First-principles data

Formula; Space group; Case; Method; Remark; Result
BiRu2AlO6; R3; In substituting for Al, 1 in 4; r²SCAN; -; "density of states N(E) averaged over approximately E_F ± 0.4 eV 0.327 states/eV per atom; spin polarization near the Fermi level -70.24 %; total magnetic moment per cell 8 μ_B; largest on-site spin moment 0.799 μ_B"
Au4Si; C222_1, No. 20; Ge on the Si site, 1 in 6; r²SCAN; -; density of states N(E) averaged over approximately E_F ± 0.4 eV 0.142 states/eV per atom
ordered Hf2.5Zr1.5N; C2/c, No. 15; neutral missing Zr atom (13-fold site), 40-atom cell; mBEEF; -; density of states N(E) averaged over approximately E_F ± 0.4 eV 0.855 states/eV per atom
Ni6CuGe; P-6m2, No. 187; Fe on the Ni site (site 1 of 2), 1 in 18; MS-PBEl; -; "density of states N(E) averaged over approximately E_F ± 0.4 eV 0.833 states/eV per atom; spin polarization near the Fermi level -45.30 %; total magnetic moment per cell 9.921 μ_B; largest on-site spin moment 2.911 μ_B"
La6AgAu3; Amm2, No. 38; -; r²SCAN; -; "density of states N(E) averaged over approximately E_F ± 0.4 eV 1.024 states/eV per atom; Hill shear modulus 18.11 GPa; VRH Young's modulus 47.01 GPa; alloy formation enthalpy from the I4/mmm parent compounds La3Au2 and La3Ag2 -1.654 meV atom⁻¹; Hill-averaged Poisson ratio 0.298; isotropic aggregate V_P 2.677 km/s"
AuSnBi2; P4/nmm; Mn substituting for Bi (5-fold site), 1 in 16; PBEsol; -; "density of states N(E) averaged over approximately E_F ± 0.4 eV 0.567 states/eV per atom; spin polarization near the Fermi level -4.21 %; total magnetic moment per cell 3.514 μ_B; largest on-site spin moment 3.778 μ_B"
Ca2IrCuN; P4/mmm, No. 123; Ru on the Ir site, 1 in 6; r²SCAN; -; density of states N(E) averaged over approximately E_F ± 0.4 eV 0.365 states/eV per atom
La2Cu4AlSn3; P-4m2, No. 115; neutral Al-on-La antisite, 30-atom cell; optB88-vdW; -; density of states N(E) averaged over approximately E_F ± 0.4 eV 0.397 states/eV per atom
RhZn15; P312, No. 149; neutral missing Zn atom (site 1 of 5), 48-atom cell; HSEsol; -; density of states N(E) averaged over approximately E_F ± 0.4 eV 0.211 states/eV per atom
CoNi2Cu3Al6; Cmmm; -; r²SCAN+rVV10; -; "density of states N(E) averaged over approximately E_F ± 0.4 eV 0.268 states/eV per atom; spin polarization near the Fermi level -11.28 %; largest on-site spin moment 0.935 μ_B"
Ba3InO; R-3m, No. 166; Zn on the In site, 1 in 7; r²SCAN; doubtful: the average over energy may be far from the value at the Fermi level itself, and can even change the other way; density of states N(E) averaged over approximately E_F ± 0.4 eV 0.744 states/eV per atom
ordered Ta1.5Nb1.5WC2; P3m1, No. 156; P on the C site (next to 3 Nb and 3 W), 1 in 16; HSE06; -; density of states N(E) averaged over approximately E_F ± 0.4 eV 0.296 states/eV per atom